Computed values

1. Nb₄SbSe₈(001) surface [F4̄3m], 10.6 Å thick film: GGA-PBEsol surface energy γ 0.35 J/m^2
2. TiMoVO6 [P42nm]: MACE-MPA-0 (machine-learned potential) (remark: doubtful: it relaxed to a cell whose proportions differ from the given one's by over 8%; without LO-TO splitting) highest optical phonon frequency at Γ 673 cm-1
3. Ag2Al [Cm], (010) surface, 5.8 Å film: EAM (force field) surface energy γ 1.11 J/m^2
4. BaSrPbS₄ [P2₁/m]: GGA-PBEsol onset of the high-absorption region (α ≥ 10/μm) 2.303 eV, reflectance at 589 nm 23.22 %, refractive index n (λ = 589 nm) 2.797, imaginary part of the refractive index at 589 nm 0.390, refractive index n (λ = 193 nm) 1.948, imaginary part of the refractive index at 193 nm 1.829
5. TiZnGa, slab model of the (112̄0) surface, around 8 angstroms thick, outermost gallium swapped out for aluminum: vdW-DF2 electron work function 4.74 eV
6. InGa₃TeSe₃ [P3m1], I(Se) defect (site 2 of 3), 1 out of 12: r2SCAN+D3(BJ) length of lattice vector a 3.943 angstrom, c-axis length 16.58 angstrom, average bond length at the dopant site (3 nearest neighbors) 2.815 angstrom, atomic volume change ΔΩ/Ω0 1.763 %
7. W2Mo3S9Se, neutral Se-on-S antisite (site 1 of 9) in a sheet, 30-atom cell: HSE (remark: doubtful) VBM depth below vacuum 6.02 eV
8. Ba₃Ga₂Ge₂ [Immm]: PET-OMat-S (machine-learned potential) Voigt–Reuss–Hill shear modulus 18.83 GPa, Hill Young's modulus EH 46.91 GPa, νH 0.246, vL (polycrystal) 3.289 km/s, transverse sound velocity vt of the polycrystalline aggregate 1.909 km/s, Debye temperature derived from elastic moduli 198.7 K
9. stannite CZGeS, W(Cu) defect, 1 out of 8: HSE (remark: doubtful: it includes the strain energy of another functional's geometry) substitutional energy 4.36 eV
10. SnSO [P2₁3]: r²SCAN onset of the high-absorption region (α ≥ 10/μm) 2.176 eV, reflectance at 589 nm 27.27 %, refractive index n (λ = 589 nm) 3.118, refractive index n (λ = 193 nm) 2.731, imaginary part of the refractive index at 193 nm 2.047
11. YSc2Ga3N6 [C2/m], neutral N vacancy (site 2 of 2), 36-atom cell: r²SCAN average outward displacement of the defect's nearest neighbors 0.046 angstrom, largest displacement of a host atom 0.107 angstrom
12. RhGa4Al [I4/mcm], Fe substituting for Al, 25% Fe: GGA-PBEsol mean density of states in a window of roughly ±0.4 eV centred on EF 0.431 states/eV per atom, spin polarisation of the electronic states near the Fermi level -10.60 %, total spin magnetic moment of the cell 2.408 μ_B, maximum site-projected spin moment 2.308 μ_B
13. L12-ordered CoPt₃(111) surface, 6.6 Å thick film: optB88-vdW mean density of states in a window of roughly ±0.2 eV centred on EF 1.628 states/eV per atom, spin polarisation of the electronic states near the Fermi level -50.67 %, maximum site-projected spin moment 2.034 μ_B
14. YTaGe [I4/mmm], neutral Taᵢ defect, 30-atom host supercell: HSE12 mean density of states in a window of roughly ±0.4 eV centred on EF 0.477 states/eV per atom
15. Ba₂AgIn₇ [P4̄m2], neutral V(In) defect (site 3 of 5), 30-atom host supercell: r²SCAN average outward displacement of the defect's nearest neighbors -0.071 angstrom, largest displacement of a host atom 0.091 angstrom
16. MgCoO₃(0001) surface [R3̄], 9.0 Å thick film: HSE electron affinity χ 6.75 eV